Computed values

| crystal | space group | system | method | remark | result | expt. |
|---|---|---|---|---|---|---|
| CrNb5CN5 | Pm | - | r2SCAN+rVV10 | not the ground state | average DOS within approximately ±0.4 eV of the Fermi level 0.369 states/eV per atom; spin polarisation near the Fermi level 6.35 %; maximum local spin moment 2.730 μB | - |
| TiV3C2Ge2 | P3m1 | neutral Ge-on-V antisite (site 2 of 3), 32-atom cell | HISS | - | average DOS within approximately ±0.4 eV of the Fermi level 0.409 states/eV per atom | - |
| Fe8Ga | I4/mmm | (110) surface, 11.9 Å film | r²SCAN | - | surface energy σ 2.66 J m-2 | - |
| MgLiCl2Br | P2_1/m | - | r²SCAN | - | electron effective mass 0.38 m₀ | - |
| Ba4SbTe2Br(1 0 0) surface | I4/mmm | 10.3 Å thin film | PBEsol | - | calculated energy gap 0.59 eV | - |
| Al5InAs6 | R3 | neutral As vacancy (site 4 of 4), 24-atom supercell | HSE06 | - | calculated energy gap between occupied and unoccupied states 0.000 eV; maximum local spin moment 0.071 μB | - |
| SnHfGe2O8 | C2/m | neutral O vacancy (next to 1 Ge, 1 Hf and 1 Sn), relative to the pure elements, supercell of 36 atoms | MACE-MPA-0 (machine-learned potential) | - | formation energy 4.07 eV | - |
| V2CrGaO6 | R3 | neutral V-on-Cr antisite, 40-atom cell | r²SCAN | - | avg. 1NN radial relaxation around the defect (+ outward, − inward) 0.015 Å; largest displacement of a host atom 0.025 Å | - |
| Au3Pd3Mg(10-10) surface | P6_3/m | 12.8 Å thin film | WC | doubtful: it includes the strain energy of another functional's geometry | surface energy σ 1.63 J m-2 | - |
| Cd3ZnTe4 | Pm | neutral Te vacancy (site 3 of 4), 32-atom cell | CAM-B3LYP | - | calculated widest band gap in the vicinity of the Fermi level 4.426 eV; calculated energy gap between occupied and unoccupied states 4.426 eV | - |
| Co2LuGe2(1 0 0) surface | I4/mmm | 5.8 Å thin film | HSE06 | - | average DOS within approximately ±0.2 eV of the Fermi level 0.429 states/eV per atom | - |
| Sn2MnO2Cl2 | C2/m | nanosheet, 1-layer slab | r2SCAN+rVV10 | not the ground state | cleavage energy Ecl 0.29 J m-2 | - |
| ordered WSe1.5Te0.5 | P2/m | As substituting for Te, 1-in-4 replacement | HSE06+D3(BJ) | doubtful | calculated widest band gap in the vicinity of the Fermi level 0.955 eV; net μ_spin per cell 0.254 μB; maximum local spin moment 0.051 μB | - |
| Mn2CaBaO5 | P4/mmm | Y substituting for Ca, 1-in-4 replacement | PBEsol | not the ground state | average DOS within approximately ±0.4 eV of the Fermi level 0.297 states/eV per atom; spin polarisation near the Fermi level 14.79 %; net μ_spin per cell 30.83 μB; maximum local spin moment 3.187 μB | - |
| AgCl(1 1 0) surface | P4_2/mnm | 22.5 Å thin film | rVV10 | doubtful: it includes the strain energy of another functional's geometry | surface energy σ 0.21 J m-2 | - |
| ZnAu4LaMg2(10-10) surface | R-3m | 6.5 Å thin film | r2SCAN+D3(BJ) | - | surface energy σ 1.29 J m-2 | - |
| ZrO2 | Pca2_1 | Ti substituting for Zr, 1-in-16 replacement | HSE06 | - | calculated widest band gap in the vicinity of the Fermi level 4.853 eV; calculated energy gap between occupied and unoccupied states 4.853 eV | undoped ZrO2 (phase not stated): band gap = 5.8 eV |
| RhSrAs | P2_13 | - | LDA | - | average DOS within approximately ±0.4 eV of the Fermi level 0.335 states/eV per atom | - |
| Pd2RhV2 | I4/mmm | - | PBEsol | - | average DOS within approximately ±0.2 eV of the Fermi level 0.755 states/eV per atom | - |
| Zr2N2O(1 0 0) surface | I4/mmm | 10.0 Å thin film | r2SCAN+D3(BJ)-ATM | - | electron affinity 2.39 eV | - |
| CuRu2Sc3 | P4/mmm | Ni substituting for Ru, Ni doping level: 25% | r²SCAN | - | average DOS within approximately ±0.4 eV of the Fermi level 0.554 states/eV per atom | - |
| NiMgSi(0 1 0) surface | Pnma | 5.9 Å thin film | r2SCAN+rVV10 | - | surface energy σ 1.67 J m-2 | - |
| InAgTi(1 0 0) surface | C2/m | 7.1 Å thin film | PET-OMat-S (machine-learned potential) | - | surface energy σ 1.07 J m-2 | - |
| ScY2N3(11-20) surface | P-3m1 | 8.4 Å thin film | SOGGA | - | ionisation energy 2.75 eV | - |